compound	space group	case	theory	result
rhombohedral SrY2O	R-3m	(11-26) face	DFT (r2SCAN)	work function Φ 2.62 eV
triclinic In28Ga3BO48	P-1	(-111) face	DFT (r2SCAN)	γ_surf 0.98 J m-2
tetragonal Zr3As	P4_2/n	(111) face	r2SCAN+rVV10	work function Φ 3.74 eV
tetragonal Mn3O4	I4_1/amd	face: (0 0 1), u: Mn 4	r2SCAN+U with 4 eV on Mn	O₂ evolution overvoltage 0.97 V; free energy change from *OH to *O 2.20 eV; OH adsorption free energy 1.72 eV